DFT results

Within LDA, rhombohedral lithium bismuth tin oxide (LiBiSn₂O₆) (R3) is found to have a directionally averaged hole effective mass (harmonic mean) of 1.686 mₑ.
rhombohedral Mo2 S1 Se2 Te1 (R3m) (1/1 SL) was studied in LAK, where its directionally averaged hole effective mass (harmonic mean) equals 0.842 mₑ.
Within SCAN, monoclinic lanthanum orthotantalate (C2/c) (remark: doubtful) is found to have a directionally averaged hole effective mass (harmonic mean) of 2.056 mₑ.
orthorhombic indium aluminum gallium nitride (InAlGaN₃) (Pmm2) (2/2 SL) was studied in PBEsol+D3(BJ), where its directionally averaged hole effective mass (harmonic mean) equals 0.365 mₑ.